Computed values

According to BEEF-vdW, the point defect Ta_Ti (next to 12 Co and 4 Ti) in Ti3NbCo8 in Cm, #8 (1 of 9 replaced) (remark: doubtful: it includes the strain energy of another functional's geometry) has a substitution energy of 0.2 eV.
At the r2SCAN+SOC level, Mg substituting for Nb in D022 NbAl3 in I4/mmm (1 in 9) shows a substitution energy of 2.8 eV.
At the LDA level, the point defect Cd_In (site 1 of 2) in Pd12CuIn3 in P4/mmm, #123 (1 of 6 replaced) (remark: doubtful: it includes the strain energy of another functional's geometry) shows a substitution energy of 0.9 eV.
At the PBEsol level, the point defect Zn_Cu (next to 2 Ag and 10 Cu) in NiAg2Cu5 in Pmmm, #47 (1 of 20 replaced) shows a substitution energy of -0.4 eV.
According to optB88-vdW, Na substituting for Hf in HfTe3 in P21/m (1 in 8) (remark: doubtful: it includes the strain energy of another functional's geometry) has a substitution energy of 2.3 eV.
According to r2SCAN, S substituting for P (site 2 of 3) in Y2RuNi3P4 in P-4m2 (1 in 16) has a substitution energy of 0.4 eV.
At the r2SCAN-L level, Mn substituting for Mo in TaMoSi in P-62m (1 in 9) (remark: doubtful: it includes the strain energy of another functional's geometry) shows a substitution energy of 0.1 eV.
At the SOGGA level, Cd substituting for Hg (next to 4 Te) in Hg2SeTe in R3m (1 in 16) (remark: doubtful: it includes the strain energy of another functional's geometry) shows a substitution energy of -0.4 eV.
At the PET-OMAD-S+D3(BJ) (machine-learned potential) level, S substituting for As (site 1 of 2) in Ga4As3Bi in C2 (1 in 18) shows a substitution energy of -0.4 eV.
At the HSE06 level, Si substituting for Al (site 2 of 2) in In4Al2NP5 in Pm (1 in 4) shows a substitution energy of 1.7 eV.
At the PET-OMat-S (machine-learned potential) level, S substituting for Se in BeZnSe2 in P-4m2 (1 in 16) shows a substitution energy of -0.3 eV.
According to rVV10, Sb substituting for Se (3-fold site) in PbCdSe2 in R3m (1 in 14) has a substitution energy of 1.9 eV.
According to HSE06, the point defect I_Te (next to 1 Hg, 1 Mg and 2 Zn) in Mg2HgZnTe4 in Pm, #6 (1 of 16 replaced) has a substitution energy of 1.0 eV.
At the SevenNet-l3i5 (machine-learned potential) level, the point defect B_C in Ge6Si3C in I-4m2, #119 (1 of 5 replaced) shows a substitution energy of -1.3 eV.
According to r2SCAN, the point defect Sb_Sn in Ag2FeSnSe4 in Pmn21, #31 (1 of 4 replaced) has a substitution energy of 1.1 eV.
At the MACE-MPA-0 (machine-learned potential) level, N substituting for O (next to 2 Ca and 2 Sn) in Ca3Sn2O7 in Cmc21 (1 in 14) shows a substitution energy of 4.8 eV.